| formula | space group | case | functional | remark | initial-state Te 3d binding-energy shift from the perfect crystal (mean over 2 atoms 6.0 Å from the defect's centre) [eV] | initial-state Te 3d binding-energy shift from the perfect crystal (mean over 2 atoms 6.1 Å from the defect's centre, the lower in value of 2 sorts there) [eV] | initial-state Te 3d binding-energy shift from the perfect crystal (one atom 6.1 Å from the defect's centre, the higher in value of 2 sorts there) [eV] | initial-state Te 3d binding-energy shift from the perfect crystal (one atom 6.9 Å from the defect's centre) [eV] | initial-state Te 3d binding-energy shift from the perfect crystal (one atom 7.0 Å from the defect's centre) [eV] |
|---|---|---|---|---|---|---|---|---|---|
| zinc-blende CdTe | F-43m | Cl on Te's site next to P on Te's site, charge 0 | r²SCAN | such values missed their lab check, which had only other elements | 0.09 | -0.11 | 0.11 | 0.10 | -0.12 |